Calculated properties

[r²SCAN on HSE06 geometries] c-BN, Mg–Mg defect pair (Mg_{B}–Mg_{B}), charge -1, spin 1/2, about C2v symmetry, nucleus: B with 4 N at 1.53 to 1.58 Å, 4.05 Å from the atom with the most spin, mean of 2 alike: ¹¹B quadrupolar coupling constant CQ = -0.38 MHz, net spin within the atom's Voronoi cell = 0.002 electrons